## theta-Al2O3 (#12), complex of Hf incorporated on the Al sublattice and a vacancy on the Al sublattice, charge 0, spin 1, on the Al site with 4 O at a mean 1.77 Å and the Al site with 4 O at a mean 1.77 Å, about Cs symmetry
PBEsol on HSE06 geometries results
remark: the ground state is unsure
total aluminum spin population: -0.02 electrons
total hafnium spin population: 0.00 electrons
total oxygen spin population: 2.02 electrons

## wurtzite AlN, complex of Ge incorporated on the Al sublattice and a vacancy on the N sublattice, net charge -1, electron spin 1/2, roughly Cs local symmetry
r2SCAN on HSE06 geometries results
remark: this charge is never the stable one
total aluminum spin population: 0.60 electrons
total germanium spin population: 0.09 electrons
total nitrogen spin population: 0.31 electrons